Calculated properties

monoclinic zirconia, nitrogen–niobium defect pair (N<sub>O</sub>–Nb<sub>Zr</sub>), charge -1, spin 1/2, on the O site with 4 Zr at a mean 2.21 Å, about C1 symmetry, nucleus: O with 3 Zr at 2.13 to 2.25 Å and 1 Nb at 2.28 Å, 2.28 Å from the atom with the most spin by r2SCAN on HSE06 geometries -> electric quadrupole interaction constant eQV_zz/h of O-17 0.50 MHz, atomic spin population (Voronoi partitioning) 0.024 electrons
fourth transition state in the aqueous cleavage of the Ti-N bond of Ti(NH2)3-NHTi(NH2)3 (a cluster model of a nitrogen-rich nitride of Ti) by HO2⁻ (keeping its O-O bond), 3 further explicit waters, etchant at 1 mol/L, a path on which the metal first binds the new group; at this point: Ti-N breaks by ωB97M-V/SMD//B3LYP-D4 -> WBI(Ti–N_leaving) 0.03, partial charge on the central Ti from IAO population analysis 1.27 e, IAO-derived partial atomic charge on the N being displaced -1.01 e
bare W(110), band of the Mo-C stretch of C bonded to Mo and O (mixed with the skeletal bend at C bonded to Mo and O; 2 modes per cell) at the reacting site after the step Mo(CO)6 → Mo(CO)5* + CO*, 1.1 nm² cell by r2SCAN+rVV10 (remark: such values missed their lab check in r2SCAN+rVV10; the product may have lower forms) -> position of the band's lowest-lying mode in the harmonic approximation 413 cm-1, highest harmonic normal-mode frequency within the band 440 cm-1
gas-phase ligand exchange between PtCl2(CO)2 and GeH4 to form PtHCl(CO)2 and GeH3Cl by ωB97M-V//ωB97X-D3(BJ) (remark: not checked against measurements) -> enthalpy of the singlet transition state for step 2 of 2 relative to the separated reactants at 298 K 94.8 kJ/mol
gas-phase reaction CpTa(CO)₄ + CH<sub>3</sub>OH → Ta(CH<sub>3</sub>O)(CO)<sub>4</sub> + cyclopentadiene by ωB97X-D3(BJ) -> molar activation entropy from infinitely separated reactants along the singlet reaction path at 1 bar and 298 K -163.9 J/(mol K), zero-point energy correction to the activation enthalpy from separated reactants (singlet pathway) -10.5 kJ/mol
wurtzite aluminum nitride, beryllium–carbon defect pair (Be<sub>Al</sub>–C<sub>N</sub>), charge +1, spin 1/2, about Cs symmetry, nucleus: N with 1 C at 1.53 Å, 1 Be at 1.68 Å and 2 Al at 2.02 Å, 1.53 Å from the atom with the most spin by DD-PBE0 on HSE06 geometries (remark: this charge is never the stable one) -> ¹⁴N isotropic hyperfine coupling constant 2.60 MHz, ¹⁴N dipolar HFCC A<sub>dip</sub> (A∥ = A<sub>iso</sub> + 2A_dip) 6.70 MHz, ¹⁴N nuclear quadrupole coupling constant 4.20 MHz, atomic spin population (Voronoi partitioning) 0.119 electrons
H_fcc/Ru(0001) at θ_H = 1, C atom (in CH4, which has no bond to the surface; bonded to 4 H) of reacted AlMe2(OiPr) (split into C4H10AlO (on Ru) and CH4 (with H from the slab, with no bond to the surface)), surface concentration Γ = 0.99 nm⁻² by r2SCAN ΔSCF on r2SCAN+rVV10 geometries (remark: not checked against measurements; other products may be lower; the hole is probably overscreened in this small cell) -> ΔBE (C 1s, adsorbate-free surface WF added) vs. C bonded to 3 H and Al in the gas-phase DMAI monomer, AlMe2(OiPr) -0.01 eV
SiH<sub>2</sub>I at Si-terminated WSi<sub>2</sub>(112) (tetragonal polymorph) precovered by 4.0 N(CH<sub>3</sub>)<sub>2</sub> per nm², slab cell with a surface area of 1.24 nm² by rev-vdW-DF2 -> minimum Si-Si bond length between adsorbate and surface 2.36 Å, length of the longest Si-H bond within the adsorbed species 1.50 Å, d(Si–I) in the adsorbate 2.53 Å